monoclinic C7H12CuN5S3 (space group P2_1/m) by r2SCAN+rVV10 → average Bader charge of Cu 0.57 e, average Bader charge of C 0.53 e, average Bader charge of N -1.32 e, average Bader charge of H 0.20 e, average Bader charge of S -0.01 e
tetragonal MgNbRu2 (space group P4/mmm) by r2SCAN meta-GGA → CIE 1976 lightness 79, color coordinate a* -2, CIE b* -1, C*_ab 2
orthorhombic Ni5CuAl6 (space group Cmmm) by r2SCAN meta-GGA → resistivity–mean free path product along the worst axis 10.3 ×10⁻¹⁶ Ω m²
Mg4Rh2SnGe (space group P-6m2), 119Sn Mössbauer spectrum by r2SCAN meta-GGA → chemical isomer shift of tin relative to SnO2 or CaSnO3 1.70 mm/s, Mössbauer quadrupole splitting of tin -2.37 mm/s, principal component of the electric field gradient at the tin site 28.6 ×10²¹ V/m², EFG asymmetry parameter η at the Sn site 0.00